Computed values

Task: estimate the DFT-r2SCAN result for Bi2AlGaO6 (Pcc2).
Answer: electron effective mass 0.37 m0

Q: What does DFT (LDA) give for a neutral Pb vacancy (next to 6 S) in Pb4S3Se (R-3m) (32-atom cell, from the pure elements) (remark: doubtful: it includes the strain energy of another functional's geometry)?
A: The defect formation energy is 2.52 eV.

Task: estimate the GAM result for Au4In4TeSe7 (No. 6).
Answer: hole effective mass (harmonic mean over directions) 0.612 m0 and E_mix (ref. AuInTe2 and AuInSe2, both I-42m) 1.798 meV/atom

Q: What does DFT-r2SCAN give for the (10-10) surface plane of Y2IrGa3 (No. 194) (d_slab = 14.1 Å)?
A: The average nearest-neighbor distance is 2.768 Å, the film thickness measured between the outermost atomic centers is 12.91 Å and the min. internuclear distance is 2.600 Å.

Q: What does r²SCAN+SOC give for TaNb2W2Mo (No. 65) (remark: doubtful: it includes the strain energy of another functional's geometry)?
A: The formation energy per atom is -0.06 eV/atom.

Task: estimate the DFT-HSE06 result for a (110) film of Ru2AuAl3 (about 11 Å thick, orientation given in the ordered crystal's axes, with indium in place of the outermost aluminum).
Answer: work function Φ 4.32 eV

Q: What does MACE-MPA-0 (machine-learned potential) give for Co6Si3Ge (No. 8)?
A: The formation energy per atom is -0.30 eV/atom.

Q: What does r²SCAN+SOC give for a neutral Ag-on-Hf antisite defect (Ag(Hf)) (next to 9 Ag and 1 Pd) in Hf2PdAg3 (No. 99) (cell size N_atoms = 24)?
A: The average DOS within approximately ±0.4 eV of the Fermi level is 0.386 states/eV per atom.

Q: What does PET-OMat-S (machine-learned potential) give for Mo3W5Cr (Imm2)?
A: The formation energy per atom is 0.03 eV/atom.

Q: What does DFT-r2SCAN give for Cd3HgSSe3 (No. 38)?
A: The electron effective mass is 0.06 m0.

Q: What does Stillinger-Weber (force field) give for CdHg2Zn2Te5 (I-4m2)?
A: The elastic constant C44 is 18.98 GPa, the Poisson's ratio (Hill) is 0.334, the v_L (polycrystal) is 3.209 km/s, the aggregate shear-wave velocity V_S is 1.604 km/s and the Debye temperature from elastic constants is 169.6 K.

Q: What does DFT (LDA) give for a substitutional Nb impurity at the Pb site (Nb(Pb)) in altaite (PbTe) (1 of 16 replaced) (remark: doubtful: the moment doesn't fit the electron count, so bands are partly filled on this k-mesh)?
A: The total spin magnetic moment of the cell is 2.622 μ_B and the highest spin magnetic moment among all atomic sites is 2.086 μ_B.

Task: estimate the DFT-HSE06 result for Lu2V2SeO7 (No. 1) (middle dopant–dopant configuration).
Answer: calculated largest energy gap near the Fermi level 2.467 eV, calculated HOMO-LUMO gap 2.467 eV and energy change ΔE on forming the pair from isolated defects -1.617 eV

Task: estimate the DFT-PBEsol result for La2CoCuO6 (R-3).
Answer: min. optical phonon freq. at Γ (imag. as negative) 82.24 1/cm

Task: estimate the DFT-r2SCAN result for a neutral Ir monovacancy (V(Ir)) (next to 2 Fe, 6 Ir and 4 Rh) in FeIr2Rh (No. 25) (32-atom cell, μ_i = μ_i(pure element)) (remark: not the ground state; doubtful).
Answer: defect formation energy 1.80 eV

Task: estimate the DFT-HSE06 result for AlIn2Sb3 (No. 44).
Answer: calculated energy band gap 0.00 eV